Simulation summary

- HfCr2N in P4/nmm: HSE06 hybrid DFT DOS within ~0.2 eV of E_F 0.301 states/eV per atom
- Ag₂ScYGe₂ in No. 156: DFT-LDA DOS within ~0.2 eV of E_F 0.202 states/eV per atom
- MoNbS₃Se in No. 156, uniaxial [11-20] strain of +0.75%: r2SCAN+D3(BJ) DOS within ~0.2 eV of E_F 0.484 states/eV per atom, E_strain 0.584 meV/atom, axial stress under uniaxial loading (tensile positive) 1.260 GPa
- Sc₂Si in No. 164: rVV10 DOS within ~0.2 eV of E_F 1.391 states/eV per atom, mean Fermi velocity ⟨v_F⟩ 1.873 10⁵ m/s
- Mo₂Si in No. 162: HSE06 hybrid DFT DOS within ~0.2 eV of E_F 0.351 states/eV per atom
- Ga₂NSb in No. 26, uniaxial [100] strain of +2.4%: HSE06 hybrid DFT DOS within ~0.2 eV of E_F 0.111 states/eV per atom, E_strain 2.956 meV/atom, axial stress under uniaxial loading (tensile positive) 2.308 GPa
- Hf5Ni in P4/mmm: optB88-vdW DOS within ~0.2 eV of E_F 1.029 states/eV per atom
- WSnO₅ in No. 38, at the lattice parameters of IrWO₅: rMS-RPBEl DOS within ~0.2 eV of E_F 0.128 states/eV per atom